First-principles data

Task: estimate the DFT-r2SCAN result for the intermetallic MgAgIn (211) surface in F-43m, cubic.
Answer: surface energy per unit area 0.70 J m⁻²

Task: estimate the DFT-r2SCAN result for MnN (manganese nitride) in P4/mmm, tetragonal.
Answer: modulus of elasticity in shear 122 GPa and tensile modulus 300 GPa

Q: What does DFT-r2SCAN give for Cu18Co4Te15 (copper cobalt telluride) in P4mm, tetragonal?
A: The formation energy from the elements is 0.02 eV per atom.

Q: What does r²SCAN+rVV10 give for Bi2In7Se12 (bismuth indium selenide) in R-3m, rhombohedral?
A: The magnetic moment per atom is 0.00 Bohr magnetons per atom.

Task: estimate the r²SCAN+rVV10 result for In2AsP in I-42d.
Answer: ρ_calc 5.21 g cm⁻³, energy above the convex hull of competing phases 2 meV per atom and energy of cohesion 3.33 eV per atom

Task: estimate the r²SCAN+rVV10 result for CsAl6O2N5 in I-42m.
Answer: energy above the convex hull of competing phases 109 meV per atom

Q: What does DFT-r2SCAN give for IrSe2 in P-3m1?
A: The formation energy from the elements is -0.33 eV per atom.

Q: What does r²SCAN+rVV10 give for LiBiS2 (lithium bismuth sulfide) in Fd-3m, cubic?
A: The effective static dielectric constant seen by a point charge is 87.0.

Task: estimate the DFT-r2SCAN result for TiTc2Si in Fm-3m.
Answer: magnetic moment per atom 0.00 Bohr magnetons per atom

Task: estimate the DFT-r2SCAN result for the (111) surface of BeRh2O4 in Fd-3m.
Answer: work function φ 4.65 eV

Task: estimate the DFT-r2SCAN result for the Hf4Zr8C8S5 (0001) surface in R3m, rhombohedral.
Answer: work function φ 6.72 eV

Task: estimate the DFT-r2SCAN result for RbLa3Hf4Sb2Te2O24 in P1.
Answer: ρ_calc 7.14 g cm⁻³, energy above the convex hull of competing phases 31 meV per atom and energy of cohesion 5.95 eV per atom

Task: estimate the r²SCAN+rVV10 result for the MnSn2S2Cl2 (31-1) surface in C2/m, monoclinic.
Answer: surface energy per unit area 0.29 J m⁻²

Task: estimate the DFT-r2SCAN result for the (010) facet of In4Nb7Mo5O24 (indium niobium molybdenum oxide) in P21/m, monoclinic.
Answer: surface energy per unit area 0.10 J m⁻²

Q: What does DFT-r2SCAN give for Ba2Bi2O5 (barium bismuth oxide) in Pnma, orthorhombic?
A: The modulus of elasticity in shear is 22 GPa and the tensile modulus is 55 GPa.

Q: What does DFT-r2SCAN give for Li2HfN2 in P-3m1?
A: The magnetic moment per atom is 0.00 Bohr magnetons per atom.